Relaxed structures from a DFT study of BH2 adsorbed on Mo(110) precovered with 6.2 I per nm²

They can include metastable forms and reference structures, such as a clean host or a free molecule. Learned potentials proposed many of the starting structures, and made any amorphous part.

A slab (BH2I7Mo64), relaxed in rev-vdW-DF2 with the first 32 atoms held:
74
Lattice="10.9074 0 0 -3.6358 10.2836 0 0 0 22.5" pbc="T T F"
Mo 0 0 6
Mo 2.727 0 6
Mo 5.454 0 6
Mo 8.181 0 6
Mo -0.909 2.571 6
Mo 1.818 2.571 6
Mo 4.545 2.571 6
Mo 7.272 2.571 6
Mo -1.818 5.142 6
Mo 0.909 5.142 6
Mo 3.636 5.142 6
Mo 6.363 5.142 6
Mo -2.727 7.713 6
Mo 0 7.713 6
Mo 2.727 7.713 6
Mo 5.454 7.713 6
Mo 0.909 1.285 8.226
Mo 3.636 1.285 8.226
Mo 6.363 1.285 8.226
Mo 9.089 1.285 8.226
Mo 0 3.856 8.226
Mo 2.727 3.856 8.226
Mo 5.454 3.856 8.226
Mo 8.181 3.856 8.226
Mo -0.909 6.427 8.226
Mo 1.818 6.427 8.226
Mo 4.545 6.427 8.226
Mo 7.272 6.427 8.226
Mo -1.818 8.998 8.226
Mo 0.909 8.998 8.226
Mo 3.636 8.998 8.226
Mo 6.363 8.998 8.226
Mo 5.437 0.001 10.441
Mo 7.292 2.557 10.43
Mo 9.083 5.158 10.441
Mo 2.724 0.004 10.472
Mo -0.898 2.567 10.456
Mo 1.802 2.581 10.456
Mo 4.533 2.578 10.473
Mo 0.911 5.139 10.47
Mo 3.648 5.133 10.46
Mo 6.352 5.151 10.473
Mo 0.021 7.698 10.454
Mo 2.73 7.712 10.47
Mo 5.439 7.724 10.456
Mo 8.176 7.714 10.472
Mo -3.624 10.275 10.474
Mo 4.552 10.275 10.456
Mo 5.522 3.808 12.55
Mo 1.871 6.389 12.543
Mo 3.565 1.329 12.576
Mo 9.109 1.272 12.627
Mo -0.041 3.874 12.555
Mo 7.207 6.479 12.576
Mo -1.743 8.945 12.552
Mo 3.606 9.031 12.555
Mo 6.366 1.261 12.671
Mo 8.205 3.861 12.671
Mo -0.93 6.406 12.742
Mo 0.922 9.025 12.742
Mo 0.911 1.291 12.772
Mo 2.728 3.842 12.763
Mo 4.559 6.43 12.763
Mo 6.358 8.994 12.772
B 7.906 2.123 14.255
H 8.958 1.378 14.479
I 4.813 0.631 14.958
I 0.939 3.15 15.017
I 4.454 4.563 14.981
I 8.281 5.535 14.958
I 0.8 7.147 14.961
I 4.615 8.349 15.017
I -2.747 9.656 14.995
H 7.499 2.41 15.348

A slab (BH2I7Mo64), relaxed in rev-vdW-DF2 with the first 32 atoms held:
74
Lattice="10.9074 0 0 -3.6358 10.2836 0 0 0 22.5" pbc="T T F"
Mo 0 0 6
Mo 2.727 0 6
Mo 5.454 0 6
Mo 8.181 0 6
Mo -0.909 2.571 6
Mo 1.818 2.571 6
Mo 4.545 2.571 6
Mo 7.272 2.571 6
Mo -1.818 5.142 6
Mo 0.909 5.142 6
Mo 3.636 5.142 6
Mo 6.363 5.142 6
Mo -2.727 7.713 6
Mo 0 7.713 6
Mo 2.727 7.713 6
Mo 5.454 7.713 6
Mo 0.909 1.285 8.226
Mo 3.636 1.285 8.226
Mo 6.363 1.285 8.226
Mo 9.089 1.285 8.226
Mo 0 3.856 8.226
Mo 2.727 3.856 8.226
Mo 5.454 3.856 8.226
Mo 8.181 3.856 8.226
Mo -0.909 6.427 8.226
Mo 1.818 6.427 8.226
Mo 4.545 6.427 8.226
Mo 7.272 6.427 8.226
Mo -1.818 8.998 8.226
Mo 0.909 8.998 8.226
Mo 3.636 8.998 8.226
Mo 6.363 8.998 8.226
Mo 1.802 2.58 10.45
Mo 7.288 2.562 10.421
Mo -1.813 5.164 10.429
Mo 1.796 10.271 10.426
Mo 2.721 0.004 10.475
Mo -0.904 2.562 10.474
Mo 4.537 2.579 10.488
Mo 0.916 5.138 10.459
Mo 3.655 5.127 10.474
Mo 6.355 5.14 10.487
Mo 0.018 7.698 10.453
Mo 2.73 7.706 10.458
Mo 5.437 7.724 10.452
Mo 8.173 7.722 10.473
Mo -3.624 10.276 10.47
Mo 4.553 10.28 10.474
Mo -0.018 3.888 12.538
Mo 1.871 6.39 12.537
Mo 3.606 9.007 12.548
Mo 3.554 1.333 12.577
Mo 9.065 1.268 12.608
Mo 5.567 3.774 12.618
Mo 7.201 6.488 12.563
Mo -1.749 8.952 12.553
Mo 6.346 1.228 12.672
Mo 8.208 3.914 12.687
Mo -0.909 6.422 12.727
Mo 0.924 9.011 12.729
Mo 0.902 1.294 12.767
Mo 2.743 3.845 12.765
Mo 4.565 6.423 12.757
Mo 6.35 9.028 12.781
H 8.832 2.651 14.051
B 7.495 2.372 14.174
I 4.767 0.593 14.95
I 0.927 3.147 15.02
I 4.428 4.595 14.996
I 8.267 5.637 14.966
I 0.82 7.133 14.963
I 4.618 8.398 15.024
I -2.753 9.669 14.993
H 7.317 2.389 15.365

A slab (BH2I7Mo64), relaxed in rev-vdW-DF2 with the first 32 atoms held:
74
Lattice="10.9074 0 0 -3.6358 10.2836 0 0 0 22.5" pbc="T T F"
Mo 0 0 6
Mo 2.727 0 6
Mo 5.454 0 6
Mo 8.181 0 6
Mo -0.909 2.571 6
Mo 1.818 2.571 6
Mo 4.545 2.571 6
Mo 7.272 2.571 6
Mo -1.818 5.142 6
Mo 0.909 5.142 6
Mo 3.636 5.142 6
Mo 6.363 5.142 6
Mo -2.727 7.713 6
Mo 0 7.713 6
Mo 2.727 7.713 6
Mo 5.454 7.713 6
Mo 0.909 1.285 8.226
Mo 3.636 1.285 8.226
Mo 6.363 1.285 8.226
Mo 9.089 1.285 8.226
Mo 0 3.856 8.226
Mo 2.727 3.856 8.226
Mo 5.454 3.856 8.226
Mo 8.181 3.856 8.226
Mo -0.909 6.427 8.226
Mo 1.818 6.427 8.226
Mo 4.545 6.427 8.226
Mo 7.272 6.427 8.226
Mo -1.818 8.998 8.226
Mo 0.909 8.998 8.226
Mo 3.636 8.998 8.226
Mo 6.363 8.998 8.226
Mo 8.185 0.025 10.426
Mo 4.531 2.583 10.45
Mo 0.89 5.129 10.429
Mo 2.741 7.7 10.421
Mo 0.008 0 10.458
Mo 5.444 0.005 10.488
Mo -0.889 2.559 10.453
Mo 1.825 2.566 10.459
Mo 7.266 2.575 10.475
Mo 3.645 5.141 10.474
Mo 6.374 5.134 10.47
Mo 9.078 5.146 10.473
Mo -0.001 7.72 10.487
Mo 5.46 7.706 10.474
Mo 8.164 7.725 10.452
Mo -0.888 10.271 10.474
Mo 0.962 1.248 12.537
Mo 2.692 3.863 12.538
Mo 6.345 9.023 12.548
Mo 6.29 1.347 12.577
Mo 8.247 3.808 12.553
Mo -0.99 6.474 12.562
Mo 4.553 6.457 12.609
Mo 1.024 8.919 12.619
Mo 9.083 1.267 12.729
Mo 0.005 3.858 12.727
Mo 1.772 6.382 12.687
Mo 3.685 9.033 12.673
Mo 3.653 1.274 12.765
Mo 5.443 3.862 12.767
Mo 7.239 6.43 12.782
Mo -1.806 8.981 12.756
H 3.168 6.215 14.051
B 2.984 7.57 14.174
I 7.393 0.45 14.95
I -0.087 1.991 14.963
I 3.705 3.22 15.02
I 7.236 4.515 14.993
I 0.167 5.752 14.966
I 7.256 8.273 15.023
I -0.129 9.72 14.996
H 2.912 7.73 15.365

A slab (I7Mo64), relaxed in rev-vdW-DF2 with the first 32 atoms held:
71
Lattice="10.9074 0 0 -3.6358 10.2836 0 0 0 22.5" pbc="T T F"
Mo 0 0 6
Mo 2.727 0 6
Mo 5.454 0 6
Mo 8.181 0 6
Mo -0.909 2.571 6
Mo 1.818 2.571 6
Mo 4.545 2.571 6
Mo 7.272 2.571 6
Mo -1.818 5.142 6
Mo 0.909 5.142 6
Mo 3.636 5.142 6
Mo 6.363 5.142 6
Mo -2.727 7.713 6
Mo 0 7.713 6
Mo 2.727 7.713 6
Mo 5.454 7.713 6
Mo 0.909 1.285 8.226
Mo 3.636 1.285 8.226
Mo 6.363 1.285 8.226
Mo 9.089 1.285 8.226
Mo 0 3.856 8.226
Mo 2.727 3.856 8.226
Mo 5.454 3.856 8.226
Mo 8.181 3.856 8.226
Mo -0.909 6.427 8.226
Mo 1.818 6.427 8.226
Mo 4.545 6.427 8.226
Mo 7.272 6.427 8.226
Mo -1.818 8.998 8.226
Mo 0.909 8.998 8.226
Mo 3.636 8.998 8.226
Mo 6.363 8.998 8.226
Mo 5.448 0.011 10.447
Mo 7.282 2.564 10.404
Mo 9.077 5.143 10.447
Mo 2.725 0.003 10.476
Mo 8.201 0.004 10.469
Mo 1.803 2.58 10.461
Mo 4.531 2.579 10.472
Mo 10.002 2.551 10.469
Mo 0.908 5.138 10.47
Mo 3.647 5.134 10.46
Mo 6.351 5.153 10.472
Mo 0.015 7.702 10.452
Mo 2.73 7.715 10.47
Mo 5.441 7.724 10.461
Mo 8.177 7.714 10.476
Mo -3.618 10.271 10.474
Mo 5.535 3.799 12.533
Mo 1.87 6.391 12.546
Mo 3.574 1.315 12.577
Mo 6.377 1.263 12.644
Mo 9.041 1.319 12.564
Mo -0.057 3.874 12.556
Mo 8.207 3.85 12.644
Mo 7.223 6.476 12.577
Mo -1.745 8.947 12.567
Mo 3.6 9.046 12.556
Mo -0.92 6.416 12.744
Mo 0.916 9.013 12.744
Mo 0.906 1.273 12.76
Mo 2.718 3.846 12.755
Mo 4.551 6.439 12.755
Mo 6.373 9.005 12.76
I 4.898 0.677 14.974
I 0.93 3.145 15.011
I 4.452 4.565 14.956
I 8.266 5.44 14.975
I 0.78 7.161 14.967
I 4.617 8.359 15.011
I -2.755 9.661 15.004
